DFT results

DFT-r2SCAN predicts that a Ga atom (bonded to 5 O; 3.36 Å from the defect) at an O vacancy (charge +2; the missing O was bonded to 3 Ga; nearest metals Ga at 1.7 Å, Ga at 2.4 Å, Ga at 2.7 Å, Ga at 2.9 Å and Ga at 3.2 Å) in a-GaZnO (Ga:Zn = 5:1) (remark: such values missed their lab check; a learned potential made the glass) has a quadrupole coupling C_Q of ⁷¹Ga of 21.5 MHz and a field-gradient asymmetry η of 0.72. rev-vdW-DF2 predicts that the band of the antisymmetric deformation of CH3 bonded to Si (6 modes per cell) at the reacting site after the step O-H* + SiMe3(NMe2) → O-SiMe3* + HNMe2 on α-quartz SiO2(10-10) surface with 7.6 vicinal silanols/nm² (lateral cell size 1.3 nm²) (remark: such values missed their lab check in r2SCAN+rVV10; the product may have lower forms) has a harmonic wavenumber (intensity-weighted mean) of 1414 cm-1. r2SCAN on HSE06 geometries predicts that Ag on Zr's site in monoclinic ZrO2 (P21/c) (charge 0, spin 1/2, about C1 symmetry, nucleus: O with 1 Ag at 1.98 Å and 2 Zr at 2.10 to 2.15 Å, 2.77 Å from the atom with the most spin) (remark: a lower, rearranged state exists) has a quadrupole coupling eQVzz/h of ¹⁷O of -6.78 MHz and a net spin on the atom (in its Voronoi cell) of 0.025 electrons. RPBE//rev-vdW-DF2 predicts that the dissociation of adsorbed CH3CH(CH3)OH into CH3C(CH3)OH* and H* on Ru(0001) bearing 1.3 2,4-dimethylpentadienyl per nm² (1.59 nm² cell, dmpd: 2,4-dimethylpentadienyl) (remark: the reactant is unbound in this method, so this means little) has an activation barrier from the adsorbed reactant of 1.19 eV. DFT-HSE06 gives bismuth at the zinc position in zinc telluride (ZnTe) (F-43m) (ground-state configuration in each charge state) (remark: not checked against measurements) a lowest principal value of the elastic dipole (positive if it expands the crystal) (charge -1, Fermi level at the valence band top) of 8.1 eV, a middle principal value of the elastic dipole (positive if it expands the crystal) (charge -1, Fermi level at the valence band top) of 8.4 eV and a highest principal value of the elastic dipole (positive if it expands the crystal) (charge -1, Fermi level at the valence band top) of 10.0 eV. DFT-HSE06 gives phosphorus at the carbon position adjacent to a carbon-site vacancy in 4H-silicon carbide (hexagonal and quasi-cubic C sites, net spin 1 μB at charge +2 and 0 μB at charge +1, metastable configuration at charge +2) a mass-weighted displacement ΔQ between the charge states (+2/+1) of 1.71 amu^½ Å and a largest displacement of an atom between the charge states (+2/+1) of 0.18 Å. harmonic transition-state theory on RPBE//rev-vdW-DF2 gives the reaction Ti(CH3CH(CH3)O)4* → Ti(CH3CH(CH3)O)3(CH3C(CH3)O)* + H* on Si-terminated C54-TiSi2(111) precovered with 7.7 CH3 per nm² (simulation cell of 1.82 nm² in the surface plane) (remark: the surface itself rearranges; an adsorbed state may be short-lived; a lower path may have been missed; may be too fast, as any rise to the separated fragments isn't counted; the reactant is unbound in this method, so this means little) a log10 of the forward rate constant in s⁻¹ (200 °C) of -12.3, a log10 of the forward rate constant in s⁻¹ (300 °C) of -7.8 and a log10 of the forward rate constant in s⁻¹ (400 °C) of -4.7. optB88-vdW//rev-vdW-DF2 predicts that the reaction Al(CH3CH(CH2)CH3)2I* → Al(CH3CH(CH2)CH3)I* + CH3CH(CH2)CH3* on Al/Cu-terminated θ-CuAl2(101) (remark: the same calculation in rev-vdW-DF2 missed its lab check) has an activation barrier from the adsorbed reactant of 0.24 eV and an energy of the transition state relative to the gas-phase reactant of -1.35 eV. r2SCAN on HSE06 geometries predicts that lutetium at the hafnium position adjacent to zirconium at the hafnium position in monoclinic hafnium dioxide (charge +1, spin 1, about C1 symmetry, nucleus: Lu with 7 O at 2.13 to 2.43 Å, part of the defect, 2.25 Å from the atom with the most spin) has a net spin on the atom (in its Voronoi cell) of 0.025 electrons. DFT-r2SCAN gives hafnium at the aluminum position adjacent to zinc at the aluminum position in corundum (aluminium oxide) (charge 0, atom: Hf with 6 O at 2.02 to 2.05 Å, part of the defect) a Bader charge of Hf (ground state) of 2.62 e. r2SCAN+rVV10 gives polar orthorhombic (Pca21) ZrO2 with Ga on 6.25% of the cation sites and compensating vacancies on 1.56% of the O sites (uniform switching through the tetragonal structure, (111) film, ε_biax = -1%, one quasirandom Zr30Ga2O63 cell) (remark: not checked against measurements; the polar phase is strongly distorted; the reversed state isn't stable) a barrier to reach the tetragonal phase of 3.0 meV per formula unit. r2SCAN+rVV10//rev-vdW-DF2 gives the surface reaction HfF2(a) → HfF(a) + F(a) on the Si termination of HfSi(210) (unit cell axes b < c < a) (remark: this method puts whole depositions too far uphill) a reaction energy (each species adsorbed separately) of 1.14 eV. HISS gives an interstitial O defect in the near-interface region of a SiO2/4H-SiC(1-100) stack (in a-SiO2, 4.7 Å from interface 2, nearest neighbours 1 O + 1 Si (q = 0) and 2 Si (q = -2)) (remark: one site in one model; shallow levels aren't counted) a stable charge with the Fermi level at the VBM of 4H-SiC of 0.00 e and a stable charge with the Fermi level at the CBM of 4H-SiC of -2 e. RPBE ΔSCF on r2SCAN+rVV10 geometries gives an N atom (bonded to 2 C and Hf, and to Ti of the surface; one of 3 alike) of intact adsorbed Hf(NEtMe)4 on bare (100) face of TiN (adsorbed at a surface density of 0.56 × 10¹⁴ per cm²) (remark: its lab check passed, but had no case like this; the hole is probably overscreened in this small cell) a core-level N 1s binding energy (from the Fermi level, calibrated to one measured line) of 399.10 eV and a core-level N 1s binding-energy shift (relative to the substrate's own line) of 1.88 eV. r2SCAN ΔSCF on r2SCAN+rVV10 geometries gives a C atom (bonded to 3 H and Ga; C-Ga 1.99 Å) of intact adsorbed GaMe3 on β-Si3N4 (10-10) with surface densities of 4.5 nm⁻² for NH2 and 4.5 nm⁻² for NH (adsorbed at a surface density of 0.76 × 10¹⁴ per cm²) (remark: its lab check passed, but had no case like this) a core-level C 1s binding energy (from the vacuum level of the adsorbate-free surface, calibrated to one measured line) of 287.56 eV. DD-r2SCAN predicts that gallium at the magnesium position in periclase (magnesia) (spin magnetic moments of 1 and 0 μB in charge states 0 and -1, respectively) (remark: one charge is never the lowest (negative U); such values missed their lab check) has a relaxation energy (charge 0, from the geometry of charge -1) of 1.57 eV, a Huang Rhys factor (charge 0, from the geometry of charge -1) of 23, an effective phonon energy (charge 0, along the 0/-1 configuration coordinate) of 64 meV, a relaxation energy (charge -1, from the geometry of charge 0) of 1.53 eV, a Huang Rhys factor (charge -1, from the geometry of charge 0) of 21 and an effective phonon energy (charge -1, along the 0/-1 configuration coordinate) of 68 meV.